formula & symmetry & method & result \\
\hline
KRu(PO4)2 & P-1, #2 & r2SCAN & electron DOS mass m_de 9.3 m₀; electron effective density of states (Nc) at 300 K 7.2e+20 per cm³; ΔE to next CB (same spin) 0.17 eV; effective mass of holes 2.5 m₀; hole density-of-states effective mass 5.3 m₀; N_v at 300 K 3e+20 per cm³ \\
Ag8TiSe6 & Pmn21 & r2SCAN & energy above the ground-state hull 10 meV per atom; cohesive energy per atom 3.21 eV per atom; crystal density 6.81 g/cm^3 \\